Calculated properties

Crystal  Space group  Case  Theory  Mean distance to the nearest neighbour [Å]  Distance between the film's outermost nuclei [Å]  Shortest distance between two atoms [Å]
ZnGaAl  R-3m  (0001) surface, 13.8 Å film  DFT (PBEsol)  2.552  11.67  2.501